Simulation summary

r2SCAN+U run on CaCrP2O7 (101) surface in No. 2, terminated by 2 O over Cr finished: surface formation energy = 0.52 J/m²
r²SCAN run on W3B (010) surface in No. 63, terminated by B over 2 W finished: surface formation energy = 3.09 J/m²
r²SCAN run on ThCo2Sn2 (001) surface in No. 129, terminated by a half-occupied layer of Sn over Co finished: surface formation energy = 1.20 J/m²
r2SCAN+rVV10 run on InAsS3 (001) surface in No. 62, terminated by S over As finished: surface formation energy = 0.16 J/m²
r²SCAN run on Mg4InSn5 in P4/mmm, (001) surface, ending in half a plane of In over Sn finished: surface formation energy = 0.29 J/m²
r²SCAN run on ScCoSi (001) surface in No. 62, terminated by Sc over Si finished: surface formation energy = 2.14 J/m²
r²SCAN run on CaIn2P2 (0001) surface in No. 194, terminated by In over P finished: surface formation energy = 1.03 J/m²
r2SCAN+U run on NiCrO4 in Cmcm, (010) surface, ending in 2 O over Cr finished: surface formation energy = 0.73 J/m²
r2SCAN+rVV10 run on C13H11CdCl2NO5 (10-1) surface in No. 4, terminated by H over H (out of HCl), CN, H (out of C2H), C2H2 (out of C2H3), 3 C, H, H (out of C2H3), 2 C (out of C2H), Cl (out of HCl) and Cl finished: surface formation energy = 0.31 J/m²
r²SCAN run on Fe2As in P4/nmm, (001) surface, ending in FeAs over 2 Fe finished: surface formation energy = 0.78 J/m²
r²SCAN run on A15 V3Co (111) surface, terminated by a half-occupied layer of Co over 3 V finished: surface formation energy = 3.28 J/m²
r2SCAN+rVV10 run on FeC6H2O4N2·2H2O in P-1, (110) surface, ending in 2 H over O and FeC6H2O4N2 finished: surface formation energy = 0.34 J/m²
r²SCAN run on Hf2Zr2C3 (100) surface in No. 12, terminated by a half-occupied layer of C over Zr finished: surface formation energy = 2.73 J/m²
r2SCAN+rVV10 run on Mg2CdZn2Te5 (001) surface in No. 119, terminated by a half-occupied layer of Cd over Te finished: surface formation energy = 0.53 J/m²
r2SCAN+rVV10 run on C12H12Cl4Cu2N6 in C2/c, (110) surface, ending in H over H (out of CH2), N, H, CH (out of CH2), C and 2 C finished: surface formation energy = 0.19 J/m²
r²SCAN run on HfRh3B in Pm-3m, (111) surface, ending in half a plane of B over HfRh3 finished: surface formation energy = 2.24 J/m²
r²SCAN run on UFeGa5 (001) surface in No. 123, terminated by a half-occupied layer of Fe over 2 Ga finished: surface formation energy = 1.58 J/m²
r²SCAN run on MnPd2As (110) surface in No. 225, terminated by MnPd2As over MnPd2As finished: surface formation energy = 0.90 J/m²
r²SCAN run on SrCu2Sn2 in C2/m, (40-1) surface, ending in Cu over SrSn2 finished: surface formation energy = 0.62 J/m²
r²SCAN run on AuCrS2 (01-15) surface in No. 166, terminated by a half-occupied layer of Au over S finished: surface formation energy = 0.78 J/m²
r²SCAN run on SrTiVO5 (110) surface in No. 15, terminated by O over SrV finished: surface formation energy = 0.75 J/m²
r²SCAN run on LaGaTiO5 (11-2) surface in No. 15, terminated by O over O and O finished: surface formation energy = 0.99 J/m²
r²SCAN run on Ta3S2 (010) surface in No. 39, terminated by S over Ta finished: surface formation energy = 0.22 J/m²
r²SCAN run on Dy2MgGe2 (110) surface in No. 127, terminated by a half-occupied layer of Mg over Dy finished: surface formation energy = 1.43 J/m²
r2SCAN+U run on CaFeO2 (110) surface in No. 113, terminated by a half-occupied layer of Fe over O finished: surface formation energy = 1.02 J/m²
r²SCAN run on Fe5Co (10-10) surface in No. 164, terminated by 2 Fe over FeCo finished: surface formation energy = 2.71 J/m²
r²SCAN run on ordered Ag2Te0.5S2.5 (001) surface in No. 87, terminated by Ag4TeS5 over Ag4TeS5 finished: surface formation energy = 0.34 J/m²
r2SCAN+rVV10 run on Sr2SnSbAs (001) surface in No. 11, terminated by SrSb over Sn finished: surface formation energy = 0.51 J/m²
r²SCAN run on La3ScO6 (11-20) surface in No. 148, terminated by a half-occupied layer of La over O finished: surface formation energy = 1.25 J/m²
r2SCAN+U run on Fe2TiO5 in C2/c, (11-2) surface, ending in O over O finished: surface formation energy = 1.06 J/m²
r²SCAN run on Ca2Cu2Al3 (20-1) surface in No. 12, terminated by a half-occupied layer of Ca over Al finished: surface formation energy = 0.98 J/m²
r²SCAN run on Ba2(O2)F2 (110) surface in No. 12, terminated by BaF over O finished: surface formation energy = 0.59 J/m²